DFT results

lithium hydroxide (LiOH), neutral Va(H) defect in a sheet, 24 atoms/cell
functional: HSE03
calculated HOMO-LUMO energy gap ΔE_HL: 3.278 eV
total spin magnetic moment of the cell: 1 Bohr magnetons
highest spin moment of any atom: 0.731 Bohr magnetons

collapsed tetragonal CaFe2As2 in I4/mmm, (100) surface, 3.9 Å film
functional: DFT (LDA)
remark: doubtful
surface energy per unit area: 1.63 J/m²

Rh2Y in Fd-3m, La(Y) defect, with 25% lanthanum
functional: DFT (PBEsol)
DOS within ~0.4 eV of E_F: 0.689 states/eV per atom

B1 barium monoxide
functional: hybrid DFT (HSE06)
calculated width of the largest electronic gap close to E_F: 3.350 eV
calculated HOMO-LUMO energy gap ΔE_HL: 3.350 eV
expt.: band gap = 4.0 eV (rocksalt)

B3InN4 in P-43m
functional: PET-OMAD-S (machine-learned potential)
Voigt–Reuss–Hill shear modulus: 155.9 GPa
polycrystalline Young's modulus (Hill): 392.2 GPa
maximum zone-centre phonon frequency ω_max of the modelled cell: 991.7 cm-1
ΔH_mix relative to BN (F-43m) and InN (F-43m): 700.6 meV per atom

PtNiSi2 in Pmc21, (010) surface, 17.4 Å film
functional: DFT (PBEsol)
surface energy per unit area: 2.34 J/m²

N5NbTa4 in P-6m2, C(N) defect (site 2 of 3), with 20% carbon
functional: r²SCAN+SOC
DOS within ~0.4 eV of E_F: 0.264 states/eV per atom

alpha-zirconium(11-20) in P63/mmc, 4.8 Å thick
functional: DFT (PBE)
surface energy per unit area: 1.64 J/m²
expt.: Zr (α (hcp), P63/mmc): mean surface energy = 1.9 J/m²

ClCsHK in P4mm, Br(Cl) defect, on 1 of 8 sublattice sites
functional: hybrid DFT (HSE06)
calculated width of the largest electronic gap close to E_F: 4.034 eV
calculated HOMO-LUMO energy gap ΔE_HL: 4.034 eV

La3Te2S in I4/mmm
functional: PET-OMAD-S (machine-learned potential)
E_form: -1.60 eV per atom

GaNaSe2(101) in I4/mcm, 4.9 Å thick
functional: DFT (PBE)
surface energy per unit area: 0.14 J/m²

FNSrZn(100) in P4/nmm, 7.3 Å thick
functional: DFT (PBE)
ionisation energy: 4.55 eV

BiH6In in P4/mmm, neutral Li(i) defect, 32-atom host supercell, chemical potentials taken from the elemental phases
functional: DFT (LDA)
remark: doubtful: it includes the strain energy of another functional's geometry
E_f: -0.91 eV

GeN4Si2 in Cc, neutral Va(Si) defect (site 1 of 2), 28 atoms/cell
functional: DFT (PBE)
mean outward displacement of first-shell atoms from the defect site: 0.185 angstrom
largest displacement magnitude among host-lattice atoms: 0.277 angstrom

Al2As2GaSb in P3m1
functional: DFT (LDA)
calculated HOMO-LUMO energy gap ΔE_HL: 0.000 eV

Pb4SnS4Se in I4mm, (100) surface, 8.5 Å film
functional: HSEsol
electron affinity χ: 3.35 eV

MoSe2Te2W in Pm
functional: DFT (LDA)
remark: doubtful
effective mass of electrons: 0.55 m0

Bi2Sb2SeSTe4 in Cm, sheet, 1 layer
functional: PBE+D3(BJ)
average nearest-neighbor distance: 2.932 angstrom
vertical distance between the top and bottom atoms: 7.392 angstrom
unit-cell parameter a: 4.201 angstrom
length of lattice vector b: 7.278 angstrom

As7B4Ga3 in Cm, neutral Va(As) defect (site 5 of 7), 42-atom host supercell, chemical potentials taken from the elemental phases
functional: DFT (PBEsol)
E_f: 1.18 eV

Ge3SSeTe in P3m1, (11-20) surface, 7.9 Å film
functional: DFT (r2SCAN)
remark: doubtful: it includes the strain energy of another functional's geometry
surface energy per unit area: 0.10 J/m²

Al4P3As in Cm, (010) surface, 9.8 Å film
functional: rev-vdW-DF2
ionisation energy: 5.77 eV

Al2GaInN4 in P-42m, Pb(Ga) defect, on 1 of 4 sublattice sites
functional: DFT (r2SCAN)
unit-cell parameter a: 4.604 angstrom
unit-cell edge length c: 4.625 angstrom
mean distance between the dopant and its 4 nearest neighbours: 2.285 angstrom
change in cell volume per atom: 3.557 %

WMo6 in C2/m
functional: DFT (PBE)
DOS within ~0.2 eV of E_F: 0.618 states/eV per atom

O4SiW in Cmmm
functional: DFT (PBEsol)
volume: 9.3 Å³/atom

GeO7SiY2 in Cm, neutral Va(Si) defect, 55-atom host supercell, chemical potentials taken from the elemental phases
functional: r²SCAN+D3(BJ)
remark: doubtful: it includes the strain energy of another functional's geometry
E_f: 16.07 eV

cadmium telluride (CdTe) in C2, Al(Cd) defect (site 2 of 2), (10-10)-oriented, in-plane biaxial strain of -1.5%, 1 of 12 sites doped
functional: DFT (PBE)
length of lattice vector b: 4.535 angstrom
unit-cell edge length c: 10.28 angstrom
mean distance between the dopant and its 4 nearest neighbours: 2.775 angstrom
change in cell volume per atom: -0.563 %

Al2TeSe, sheet
functional: PBE0@PBE
remark: doubtful
ionisation energy: 5.94 eV

In2Ni in I4/mcm, Au(Ni) defect, on 1 of 8 sublattice sites
functional: DFT (PBEsol)
unit-cell parameter a: 6.454 angstrom
unit-cell edge length c: 5.318 angstrom
mean distance between the dopant and its 10 nearest neighbours: 2.809 angstrom
change in cell volume per atom: 2.164 %

GeO8Si3 in Cmmm
functional: HSE06@PBE
calculated width of the largest electronic gap close to E_F: 5.932 eV
calculated HOMO-LUMO energy gap ΔE_HL: 5.932 eV

MoPt2, film with its surfaces parallel to the (001) planes, ~12 Å thick, outermost Pt replaced by Ag
functional: DFT (PBE)
vacuum work function: 4.29 eV

Nb2CS2 in R-3m, sheet, 2 layers
functional: optB88-vdW
DOS within ~0.2 eV of E_F: 0.312 states/eV per atom

GeO6Si2 in C222
functional: DFT (r2SCAN)
remark: doubtful: it includes the strain energy of another functional's geometry
ΔH_mix relative to SiO2 (P6422) and GeO2 (P6422): 4.061 meV per atom